(NH4)2C4O4 [C2/m] was studied in r2SCAN+rVV10, where its formation energy equals -0.58 eV per atom.